DFT results

We ran r2SCAN+rVV10 on K2AgCl3F in Immm and found that its g(E_F) is 0.34 per eV per atom. When CoRh4Ge2 in R-3m is calculated with r2SCAN, the g(E_F) is 0.35 per eV per atom.